Calculated properties

formula & space group & functional & result \\
\hline
potassium niobium oxide KNbO2 & No. 194 & HSE06 & computed least direct gap 2.30 eV; density 5.44 g/cm³ \\
actinium magnesium oxide Ac2MgO4 & No. 64 & HSE06 & computed band gap 4.1 eV \\